Simulation summary

Calculations on a Ga atom (bonded to 5 O; to 4 O without the defect; 3.13 Å from the defect) at interstitial H (charge +1; as a hydroxyl; nearest metals Ga at 2.4 Å, Ga at 2.5 Å, Zn at 2.7 Å, Ga at 3.0 Å and Ga at 3.1 Å) in a-InGaZnO4 with HSE06 on r²SCAN geometries (remark: such values missed their lab check; a learned potential made the glass) yield a quadrupole coupling C_Q of ⁷¹Ga of 8.9 MHz.